Calculations on the Ga(Ge) defect in SmNi2Ge2 [I4/mmm] (1-in-10 replacement) with PBEsol yield a lattice constant a of 4.054 Å, a lattice constant c of 9.921 Å, a mean distance from the doped site to its 5 nearest neighbours of 2.421 Å and a change in volume per atom of 0.258 %.